Calculated properties

## orthorhombic TaRhPt2 (space group Amm2, #38)
r²SCAN results
imaginary part of the interband dielectric function at 3 eV: 31
imaginary part of the interband dielectric function at 5 eV: 11

## tetragonal LaAu4Cd2 (space group I4/mmm, #139)
r²SCAN results
imaginary part of the interband dielectric function at 0.5 eV: 58
imaginary part of the interband dielectric function at 0.75 eV: 38
imaginary part of the interband dielectric function at 1 eV: 26
imaginary part of the interband dielectric function at 1.25 eV: 24
imaginary part of the interband dielectric function at 1.5 eV: 25
imaginary part of the interband dielectric function at 2 eV: 22

## tetragonal HfAgGa2 (space group P4/mmm, #123)
r²SCAN results
imaginary part of the interband dielectric function at 3 eV: 15
imaginary part of the interband dielectric function at 5 eV: 9.2

## tetragonal FePdO4 (space group I41md, #109)
r²SCAN+U results
imaginary part of the interband dielectric function at 0.5 eV: 39
imaginary part of the interband dielectric function at 0.75 eV: 30
imaginary part of the interband dielectric function at 1 eV: 15
imaginary part of the interband dielectric function at 1.25 eV: 10
imaginary part of the interband dielectric function at 1.5 eV: 7.9
imaginary part of the interband dielectric function at 2 eV: 10

## orthorhombic LaBiSb (space group Cmcm, #63)
r²SCAN+rVV10 results
imaginary part of the interband dielectric function at 3 eV: 16
imaginary part of the interband dielectric function at 5 eV: 8.0

## cubic HfNbMo4 (space group F-43m, #216)
r²SCAN results
imaginary part of the interband dielectric function at 0.5 eV: 31
imaginary part of the interband dielectric function at 0.75 eV: 29
imaginary part of the interband dielectric function at 1 eV: 31
imaginary part of the interband dielectric function at 1.25 eV: 40
imaginary part of the interband dielectric function at 1.5 eV: 42
imaginary part of the interband dielectric function at 2 eV: 41

## Ta2Ru5SiB2 (space group P4/mbm)
r²SCAN results
imaginary part of the interband dielectric function at 0.5 eV: 35
imaginary part of the interband dielectric function at 0.75 eV: 10
imaginary part of the interband dielectric function at 1 eV: 6.1
imaginary part of the interband dielectric function at 1.25 eV: 10
imaginary part of the interband dielectric function at 1.5 eV: 18
imaginary part of the interband dielectric function at 2 eV: 24

## Ba2AgAu4Ge3 (space group P-4m2)
r²SCAN results
imaginary part of the interband dielectric function at 0.5 eV: 70
imaginary part of the interband dielectric function at 0.75 eV: 38
imaginary part of the interband dielectric function at 1 eV: 21
imaginary part of the interband dielectric function at 1.25 eV: 14
imaginary part of the interband dielectric function at 1.5 eV: 16
imaginary part of the interband dielectric function at 2 eV: 20

## SrAuSi3 (space group I4mm)
r²SCAN results
imaginary part of the interband dielectric function at 3 eV: 19
imaginary part of the interband dielectric function at 5 eV: 8.0

## monoclinic BaLaI4 (space group C2/c, #15)
r²SCAN+rVV10 results
imaginary part of the interband dielectric function at 3 eV: 0.24
imaginary part of the interband dielectric function at 5 eV: 5.6

## hexagonal BaAg6Sn4 (space group P-6m2, #187)
r²SCAN results
imaginary part of the interband dielectric function at 0.5 eV: 104
imaginary part of the interband dielectric function at 0.75 eV: 75
imaginary part of the interband dielectric function at 1 eV: 49
imaginary part of the interband dielectric function at 1.25 eV: 33
imaginary part of the interband dielectric function at 1.5 eV: 19
imaginary part of the interband dielectric function at 2 eV: 12

## orthorhombic Ba2IrCu (space group Amm2, #38)
r²SCAN results
imaginary part of the interband dielectric function at 0.5 eV: 70
imaginary part of the interband dielectric function at 0.75 eV: 32
imaginary part of the interband dielectric function at 1 eV: 19
imaginary part of the interband dielectric function at 1.25 eV: 15
imaginary part of the interband dielectric function at 1.5 eV: 13
imaginary part of the interband dielectric function at 2 eV: 12

## cubic Al5S8 (space group F-43m, #216)
r²SCAN results
imaginary part of the interband dielectric function at 3 eV: 0.17
imaginary part of the interband dielectric function at 5 eV: 2.9

## tetragonal Ti3Ni2Pd (space group P4/mmm, #123)
r²SCAN results
imaginary part of the interband dielectric function at 3 eV: 17
imaginary part of the interband dielectric function at 5 eV: 11

## FeAl3Si2 (space group I4cm)
r²SCAN results
imaginary part of the interband dielectric function at 0.5 eV: 32
imaginary part of the interband dielectric function at 0.75 eV: 15
imaginary part of the interband dielectric function at 1 eV: 18
imaginary part of the interband dielectric function at 1.25 eV: 18
imaginary part of the interband dielectric function at 1.5 eV: 25
imaginary part of the interband dielectric function at 2 eV: 33

## orthorhombic Sr2Ir5Si4 (space group Fmmm, #69)
r²SCAN results
imaginary part of the interband dielectric function at 0.5 eV: 45
imaginary part of the interband dielectric function at 0.75 eV: 27
imaginary part of the interband dielectric function at 1 eV: 20
imaginary part of the interband dielectric function at 1.25 eV: 18
imaginary part of the interband dielectric function at 1.5 eV: 16
imaginary part of the interband dielectric function at 2 eV: 12